DFT results

Within GFN1-xTB (tight binding), Ga8P7As [F-43m] (+0.75% biaxial strain in the (111) plane) is found to have an energy relative to the unstrained cell of 1.104 meV/atom and a mean in-plane stress, positive in tension of 1.056 GPa.
Within SevenNet-l3i5 (machine-learned potential), HfSnO<sub>4</sub> [P2<sub>1</sub>/c, monoclinic] (+3% strain along [001], no Poisson relaxation) is found to have an energy relative to the unstrained cell of 9.725 meV/atom and a uniaxial stress, positive in tension of 8.032 GPa.
Within LAK, Na<sub>2</sub>MoO<sub>4</sub> [Fd-3m, cubic] (uniaxial [001] strain of +0.5%) is found to have an energy relative to the unstrained cell of 0.114 meV/atom and a uniaxial stress, positive in tension of 0.626 GPa.
Mg4Zn3O7 [Imm2] (+1% biaxial strain in the (010) plane) was studied in MACE-MPA-0+D3(BJ) (machine-learned potential), where its energy relative to the unstrained cell equals 1.670 meV/atom and its mean in-plane stress, positive in tension equals 2.715 GPa.
Nb<sub>3</sub>TaO<sub>8</sub> [C222, orthorhombic] (under biaxial strain of -1% in the (100) plane) was studied in DFT (PBEsol), where its energy relative to the unstrained cell equals 2.128 meV/atom and its mean in-plane stress, positive in tension equals -2.649 GPa.
Ti<sub>4</sub>NbN<sub>5</sub> [C2/m, monoclinic] (+2.25% biaxial strain in (100), no Poisson relaxation) was studied in GFN1-xTB (tight binding), where its energy relative to the unstrained cell equals 14.29 meV/atom and its mean in-plane stress, positive in tension equals 10.79 GPa.
Hf<sub>2</sub>CN [R-3m, rhombohedral] (under biaxial strain of -2% in the (0001) plane) was studied in PET-MAD-S 1.6 (machine-learned potential), where its energy relative to the unstrained cell equals 14.34 meV/atom and its mean in-plane stress, positive in tension equals -9.827 GPa.
Within DFT (PBEsol), ThGeO<sub>4</sub> [I4<sub>1</sub>/a, tetragonal] (under biaxial strain of -0.75% in the (001) plane) is found to have an energy relative to the unstrained cell of 1.363 meV/atom and a mean in-plane stress, positive in tension of -2.332 GPa.
HP3-SiS<sub>2</sub> (+1.6% biaxial strain in (001), no Poisson relaxation) was studied in WC, where its energy relative to the unstrained cell equals 0.987 meV/atom and its mean in-plane stress, positive in tension equals 0.748 GPa.
HfZr<sub>2</sub>TiO<sub>8</sub> [I-42m, tetragonal] (under biaxial strain of -1% in the (110) plane) was studied in DFT (PBEsol), where its energy relative to the unstrained cell equals 0.924 meV/atom and its mean in-plane stress, positive in tension equals -1.380 GPa.
Within MACE-MPA-0 (machine-learned potential), VMnZn<sub>6</sub> [P4/mmm, tetragonal] (under biaxial strain of -0.8% in the (001) plane) is found to have an energy relative to the unstrained cell of 0.767 meV/atom and a mean in-plane stress, positive in tension of -1.107 GPa.
Within DFT (PBE), a 2D form of HfSeTe (+4.8% in-plane biaxial strain) is found to have an energy relative to the unstrained cell of 34.93 meV/atom and a mean in-plane stress, positive in tension of 2.680 N/m.
Ge3SiO8 [C2/m] (-1% uniaxial strain along [001]) was studied in rigid-ion Morse (force field), where its energy relative to the unstrained cell equals 0.993 meV/atom and its uniaxial stress, positive in tension equals -3.495 GPa.
TiTa<sub>2</sub>NbC<sub>4</sub> [C2/m, monoclinic] (+2% strain along [100], no Poisson relaxation) was studied in PET-MAD-S 1.6 (machine-learned potential), where its energy relative to the unstrained cell equals 5.606 meV/atom and its uniaxial stress, positive in tension equals 8.159 GPa.
Within SevenNet-l3i5 (machine-learned potential), Ba<sub>2</sub>TiTaO<sub>6</sub> [P4/mmm, tetragonal] (under biaxial strain of -2% in the (001) plane) is found to have an energy relative to the unstrained cell of 12.21 meV/atom and a mean in-plane stress, positive in tension of -7.419 GPa.
Mo<sub>3</sub>IrO<sub>8</sub> [R-3, rhombohedral] (under biaxial strain of -2.4% in the (0001) plane) was studied in PET-OMat-S (machine-learned potential), where its energy relative to the unstrained cell equals 18.09 meV/atom and its mean in-plane stress, positive in tension equals -11.97 GPa.
Within PBE+D3(BJ), trigonal Te [P3<sub>1</sub>21, trigonal] (+1.5% biaxial strain in (0001), no Poisson relaxation) is found to have an energy relative to the unstrained cell of 2.713 meV/atom and a mean in-plane stress, positive in tension of 0.891 GPa.
Within PBE+D4, InBP<sub>2</sub> [P-4m2, tetragonal] (under biaxial strain of +1% in the (001) plane) is found to have an energy relative to the unstrained cell of 1.750 meV/atom and a mean in-plane stress, positive in tension of 1.630 GPa.
Within GFN1-xTB (tight binding), Pb2SeTe [Pmc21] (+3% biaxial strain in the (100) plane, other dimensions held) is found to have an energy relative to the unstrained cell of 12.41 meV/atom and a mean in-plane stress, positive in tension of 2.014 GPa.
B20 CoGe [P213] (+5.4% shear strain between [001] and [110]) was studied in DFT-LDA, where its energy relative to the unstrained cell equals 10.43 meV/atom and its shear stress equals 5.294 GPa.
Within r2SCAN meta-GGA, AcN [P6<sub>3</sub>mc, hexagonal] (under biaxial strain of -0.75% in the (0001) plane) is found to have an energy relative to the unstrained cell of 0.676 meV/atom and a mean in-plane stress, positive in tension of -0.565 GPa.
Within PET-MAD-S 1.6 (machine-learned potential), NbNi<sub>3</sub> [Pmmn, orthorhombic] (under biaxial strain of -1.2% in the (010) plane) is found to have an energy relative to the unstrained cell of 4.192 meV/atom and a mean in-plane stress, positive in tension of -4.620 GPa.
Within DFT-LDA, alpha-Ga<sub>2</sub>O<sub>3</sub> (uniaxial [1-100] strain of -0.75%) is found to have an energy relative to the unstrained cell of 0.489 meV/atom and a uniaxial stress, positive in tension of -2.215 GPa.
PdAg<sub>5</sub>Sn<sub>2</sub> [Pmm2, orthorhombic] (+3% biaxial strain in (100), no Poisson relaxation) was studied in MACE-MPA-0 (machine-learned potential), where its energy relative to the unstrained cell equals 15.14 meV/atom and its mean in-plane stress, positive in tension equals 3.922 GPa.